crystal  symmetry  experiment  method  calculated smallest direct gap [eV]
bixbyite In2O3  Ia-3, no. 206  band gap = 2.6 eV  HSE06  2.612
Cu2CaGeS2Te2  Fmm2  -  evGW0@r2SCAN  1.708